DFT results

TaIrGe (F-43m), interstitial H / r2SCAN (remark: in a cell of 12 atoms) / volume occupied by a single inserted H atom 2.9 Å^3